* GaIn2As3 [P3m1, trigonal], on the lattice of In2GaSb3: GGA-PBE modulus of rigidity (Hill average) 19.46 GPa, Hill-averaged Young's modulus 40.09 GPa, elastic constant C11 40.36 GPa, elastic constant C12 2.56 GPa, elastic constant C13 -0.94 GPa, elastic constant C33 45.97 GPa
* CuPt-type In0.5Al0.5P, -3.6% biaxial strain in the (0001) plane: GFN1-xTB (tight binding) volume per atom 22.7 Å³ per atom